First-principles data

| Crystal | Symmetry | System | Theory | Remark | Result |
|---|---|---|---|---|---|
| alpha-Al2O3 | R-3c | Hg on Al's site, in its lowest form at each charge | hybrid DFT (HSE06) | the supercell may bias an open shell's anisotropy; not checked against measurements | lowest principal elastic dipole moment at charge +1 and EF = Ev (positive sign: defect expands the lattice) 17.2 eV; middle principal elastic dipole moment at charge +1, Fermi level at VBM (sign convention: positive expands the crystal) 17.2 eV; largest principal value of the elastic dipole tensor in charge state +1 with the Fermi level at the VBM (positive for lattice expansion) 22.5 eV |
| IGZO (InGaZnO4) | #10 | V_In–Si_Ga center, cation-ordered structure, lowest-energy configuration for each charge state | HSEsol | the supercell may bias an open shell's anisotropy; not checked against measurements | lowest principal elastic dipole moment at charge -1 and EF = Ev (positive sign: defect expands the lattice) -6.5 eV; middle principal elastic dipole moment at charge -1, Fermi level at VBM (sign convention: positive expands the crystal) -6.2 eV; largest principal value of the elastic dipole tensor in charge state -1 with the Fermi level at the VBM (positive for lattice expansion) 1.7 eV |
| cubic diamond (carbon) | - | substitutional vanadium, lowest-energy configuration for each charge state | hybrid DFT (HSE06) | - | lowest principal elastic dipole moment at charge +1 and EF = Ev (positive sign: defect expands the lattice) 8.7 eV; middle principal elastic dipole moment at charge +1, Fermi level at VBM (sign convention: positive expands the crystal) 37.2 eV; largest principal value of the elastic dipole tensor in charge state +1 with the Fermi level at the VBM (positive for lattice expansion) 37.2 eV |
| aluminum nitride (AlN) | - | Ag_Al, lowest-energy configuration for each charge state | hybrid DFT (HSE06) | not checked against measurements | lowest eigenvalue of the elastic dipole tensor in charge state 0 (positive for lattice expansion) 9.3 eV; middle principal value of the elastic dipole tensor Pij at q = 0 (positive = expands the crystal) 9.8 eV; P1 in the 0 charge state (elastic dipole principal values ordered P1 ≥ P2 ≥ P3, positive for dilatation of the crystal) 15.7 eV |
| gallium nitride (GaN) | - | P_N–B_Ga center, lowest-energy configuration for each charge state | DFT (r2SCAN) | not checked against measurements | lowest eigenvalue of the elastic dipole tensor in charge state 0 (positive for lattice expansion) -0.5 eV; middle principal value of the elastic dipole tensor Pij at q = 0 (positive = expands the crystal) 0.7 eV; P1 in the 0 charge state (elastic dipole principal values ordered P1 ≥ P2 ≥ P3, positive for dilatation of the crystal) 5.3 eV |
| β-Ga2O3 | C2/m | Si on Ga's site next to a vacancy of Ga, in the lowest form on its migration path | hybrid DFT (HSE06) | depends on the cell's size; a rival form or path lies close; not checked against measurements | lowest principal elastic dipole moment at charge -2 and EF = Ev (positive sign: defect expands the lattice) -21.4 eV; middle principal elastic dipole moment at charge -2, Fermi level at VBM (sign convention: positive expands the crystal) -0.1 eV; largest principal value of the elastic dipole tensor in charge state -2 with the Fermi level at the VBM (positive for lattice expansion) 2.9 eV |
| cubic indium oxide | - | V_In–N_O center, lowest-energy configuration for each charge state | DFT (r2SCAN) | not checked against measurements | lowest principal elastic dipole moment at charge +4 and EF = Ev (positive sign: defect expands the lattice) 8.5 eV; middle principal elastic dipole moment at charge +4, Fermi level at VBM (sign convention: positive expands the crystal) 14.5 eV; largest principal value of the elastic dipole tensor in charge state +4 with the Fermi level at the VBM (positive for lattice expansion) 18.3 eV |
| monoclinic HfO2 | P21/c | Si on Hf's site next to a vacancy of O, in its lowest form at each charge | hybrid DFT (HSE06) | the supercell may bias an open shell's anisotropy; not checked against measurements | lowest principal elastic dipole moment at charge -1 and EF = Ev (positive sign: defect expands the lattice) -2.2 eV; middle principal elastic dipole moment at charge -1, Fermi level at VBM (sign convention: positive expands the crystal) 2.3 eV; largest principal value of the elastic dipole tensor in charge state -1 with the Fermi level at the VBM (positive for lattice expansion) 8.6 eV |
| HZO (HfZrO4) | #7 | N_O, ordered alloy, ground-state structure in each charge state | DD-r²SCAN | not checked against measurements | lowest principal elastic dipole moment at charge +1 and EF = Ev (positive sign: defect expands the lattice) 1.1 eV; middle principal elastic dipole moment at charge +1, Fermi level at VBM (sign convention: positive expands the crystal) 8.0 eV; largest principal value of the elastic dipole tensor in charge state +1 with the Fermi level at the VBM (positive for lattice expansion) 11.3 eV |
| quartz (silica) | #154 | C_i, lowest-energy configuration for each charge state | hybrid DFT (HSE06) | the supercell may bias an open shell's anisotropy; not checked against measurements | lowest principal elastic dipole moment at charge -1 and EF = Ev (positive sign: defect expands the lattice) -6.8 eV; middle principal elastic dipole moment at charge -1, Fermi level at VBM (sign convention: positive expands the crystal) 2.5 eV; largest principal value of the elastic dipole tensor in charge state -1 with the Fermi level at the VBM (positive for lattice expansion) 6.6 eV |
| MnP-type nickel monosilicide | - | Ag_Ni | DFT (PBEsol) | not checked against measurements | lowest eigenvalue of the elastic dipole tensor (positive for lattice expansion) 8.7 eV; intermediate eigenvalue of the elastic dipole tensor (positive for lattice expansion) 10.7 eV; P1 (elastic dipole principal values ordered P1 ≥ P2 ≥ P3, positive for dilatation of the crystal) 11.3 eV |
| monoclinic ZrO2 | P21/c | Al on Zr's site next to interstitial H, in its lowest form at each charge | DFT (r2SCAN) | not checked against measurements | lowest eigenvalue of the elastic dipole tensor in charge state 0 (positive for lattice expansion) -11.6 eV; middle principal value of the elastic dipole tensor Pij at q = 0 (positive = expands the crystal) -3.4 eV; P1 in the 0 charge state (elastic dipole principal values ordered P1 ≥ P2 ≥ P3, positive for dilatation of the crystal) 2.6 eV |